First-principles data

Crystal	Space group	Case	Functional	Remark	Result
(110)-oriented L21 GdPd2In surface	-	film 4.8 angstroms in thickness	GGA-PBEsol	-	spin polarization ratio near the Fermi energy -53.48 %; maximum atom-resolved spin moment 6.904 Bohr magnetons
MgCu2Se2	R-3m	-	HSE06 hybrid DFT	-	atomic volume 18.3 A^3/atom
Ta2VC2Si	I4mm, tetragonal	Va_Ta[0] defect (5-fold site), relative to the pure elements, supercell of 30 atoms	MACE-MPA-0 (machine-learned potential)	-	E_f 4.54 eV
lutetium(III) telluride (Lu2Te3)	R-3, rhombohedral	-	N12	-	calculated largest energy gap near the Fermi level 0.928 eV; calculated E_LUMO − E_HOMO 0.928 eV
LuScS2Br2	-	Te_Br defect (next to 2 Lu) in a sheet, 1-in-12 replacement	HSE06 hybrid DFT	-	a 3.876 Å; cell parameter along the b axis 5.183 Å; vertical distance between the top and bottom atoms 6.326 Å; mean distance between the dopant and its 2 nearest neighbours 3.034 Å; areal strain based on area per atom 0.350 %
RbMgSb (rubidium magnesium antimonide)	P4/nmm, tetragonal	(100) facet, film 7.3 angstroms in thickness	HSE06 hybrid DFT	-	CBM depth below vacuum 2.63 eV
Ba-Rh-Pd-Ga compound Ba2RhPdGa	P4/nmm, tetragonal	-	r2SCAN-L	doubtful: it includes the strain energy of another functional's geometry	formation energy per atom -0.59 eV/atom
Sn2HgS3	I4/mmm	(100) surface, 8.1 Å film	GGA-PBEsol	-	calculated bandgap energy 1.00 eV